DFT results

Calculations on a neutral V$_{As}$ center in BaAgAs (space group P6$_3$/mmc) (24-atom cell) with r²SCAN yield an average outward movement of the atoms coordinating the defect site of 0.000 Å and a largest displacement of a host atom of 0.017 Å.
Calculations on a neutral Zr vacancy in Zr2AlC MAX phase (space group P63/mmc) (32-atom cell) with LDA yield an average outward movement of the atoms coordinating the defect site of 0.134 Å and a largest displacement of a host atom of 0.164 Å.